Calculated properties

| compound | case | method | remark | result |
|---|---|---|---|---|
| amorphous indium gallium zinc oxide (In:Ga:Zn = 2:3:1 in atomic ratio) with interstitial oxygen | site where the 0 charge state forms a peroxide anion, each O coordinated to two In, at 2.11 and 2.17 Å for one O and 2.12 and 2.12 Å for the other | HSE | a learned potential made the glass; not checked against measurements, and a related check on crystals missed; one site in one model | trap level Et − Ev (0/-2) 1.19 eV |
| hafnon (hafnium orthosilicate) | C_i | HSE | a lower state may be missing; the host's gap may be too narrow; this method missed its lab check | trap level Et − Ev (-1/-2) 4.73 eV; trap depth Ec − Et (-1/-2) 2.48 eV |